Computed values

- α-YSF (1 0 0), slab thickness = 20.5 Å: SG4 ionisation energy 5.42 eV